Computed values

HSE06 run on AlCuI4 (I-4, No. 82) finished: calculated band-gap energy = 3.84 eV
r2SCAN run on Co3IrPt4 (P-3m1) finished: calculated band-gap energy = 0.00 eV
r2SCAN run on YB3O6 (P1) finished: calculated band-gap energy = 5.83 eV
HSE06 run on AlLiO12SnTa2W (P-421m, No. 113) finished: calculated band-gap energy = 4.33 eV
HSE06 run on SV (C2/m, No. 12) finished: calculated band-gap energy = 2.20 eV
HSE06 run on W10Se19 (Imm2) finished: calculated band-gap energy = 1.40 eV
HSE06 run on Co2Sn3Te3 (R32, No. 155) finished: calculated band-gap energy = 0.00 eV
HSE06 run on N2NaNb (R-3m, No. 166) finished: calculated band-gap energy = 1.91 eV
HSE06 run on Bi2SCl4 (P21/m) finished: calculated band-gap energy = 2.63 eV
HSE06 run on Cd4SeS3 (Pmn21) finished: calculated band-gap energy = 2.01 eV
HSE06 run on cubic NaTaO3 (Pm-3m) finished: calculated band-gap energy = 3.76 eV; vs measured: NaTaO3 (orthorhombic perovskite, Pnma): band gap 4.0 eV
r2SCAN+U run on Ca3Fe12MnO48Ti16 (Fmm2, No. 42) finished: calculated band-gap energy = 1.38 eV
HSE06 run on K2Li2O4Ti (P21/c, No. 14) finished: calculated band-gap energy = 5.85 eV
r2SCAN+rVV10 run on TlI3 (Cmcm) finished: calculated band-gap energy = 0.90 eV
HSE06 run on alpha-O5PTa finished: calculated band-gap energy = 5.55 eV
HSE06 run on Cu3S2Se2Ta (F-43m, No. 216) finished: calculated band-gap energy = 2.66 eV
HSE06 run on Pb4Al6O13 (I-43m) finished: calculated band-gap energy = 3.72 eV
r2SCAN run on Ba2FeCu3As4 (P42/mcm) finished: calculated band-gap energy = 0.00 eV
r2SCAN+rVV10 run on spinel GeN4Sn2 finished: calculated band-gap energy = 1.22 eV
r2SCAN run on C4NbTaTi2 (R-3m, No. 166) finished: calculated band-gap energy = 0.00 eV
HSE06 run on ZrTi4MoO13 (C2/m) finished: calculated band-gap energy = 3.01 eV
r2SCAN run on BaO4RbTa (P4/nmm, No. 129) finished: calculated band-gap energy = 2.59 eV
r2SCAN run on B6CrGa5O18 (P-1, No. 2) finished: calculated band-gap energy = 3.28 eV
HSE06 run on Mg5O8Sc2 (Immm, No. 71) finished: calculated band-gap energy = 5.85 eV